First-principles data

Formula	Symmetry	Case	Theory	Remark	Total magnetic moment per atom [μ_B/atom]
D019 WCo3	P63/mmc	(0001) facet, 8.1 Å slab	PBEsol	-	0.32
CoCuAl2	P4/mmm	(110) facet, 4.0 Å slab	LDA	-	0.08
Fe2CoNi3	C2	(100) facet, 6.1 Å slab	PBE	-	1.56
NbV2SnO8	Immm	-	r2SCAN+rVV10	-	0.25
RhCo	R-3m	(10-11) facet, 6.7 Å slab	r²SCAN	-	1.37
2H-VS2	P63/mmc	sheet, 4 layers	PBE+D3(BJ)	-	0.28
L12 Pt3Fe	Pm-3m	(111) facet, 4.5 Å slab	vdW-DF-cx	not the ground state	1.01
Co3NiCu2	C2/m	-	PBE	-	0.93